Computed values

A (11-20)-oriented surface of LaY₃Rh₃PtSbTe₃ in No. 160 was studied in r2SCAN+rVV10, where its surface energy γ equals 1.34 J m-2.

Within DFT (r2SCAN), a (001)-oriented surface of Fe₈Co₇Ni in No. 123 is found to have a surface energy γ of 2.44 J m-2.

Within r2SCAN+rVV10, a (211)-oriented surface of BaSnO₂S in No. 123 (remark: perhaps lowered by a distortion) is found to have a surface energy γ of 0.46 J m-2.

A (310)-oriented surface of Te₈S in No. 5 was studied in DFT (r2SCAN), where its surface energy γ equals 0.11 J m-2.

Within DFT (r2SCAN), a (041)-oriented surface of ScTaB₄ in No. 55 is found to have a surface energy γ of 2.29 J m-2.

Within DFT (r2SCAN), a (103)-oriented surface of Be₂Si₅N₈ in No. 111 is found to have a surface energy γ of 2.78 J m-2.

Within r2SCAN+rVV10, a (20-21)-oriented surface of Au₃BS₃ in No. 164 is found to have a surface energy γ of 0.19 J m-2.

A (10-10)-oriented surface of Mg₁₁N in No. 164 was studied in DFT (r2SCAN), where its surface energy γ equals 0.73 J m-2.

A (111)-oriented surface of K₂PbUO₆ in No. 225 was studied in DFT (r2SCAN), where its surface energy γ equals 1.05 J m-2.

Within DFT (r2SCAN), a (201)-oriented surface of Ta₅Nb₄Ni₂₈ in No. 12 (without spin polarization) is found to have a surface energy γ of 2.89 J m-2.

Within DFT (r2SCAN), the (311) surface of Sr2AlSbO6 in Fm-3m is found to have a surface energy γ of 1.50 J m-2.

The (10-12) surface of Hf3TeSe5 in P31m was studied in r2SCAN+rVV10, where its surface energy γ equals 0.54 J m-2.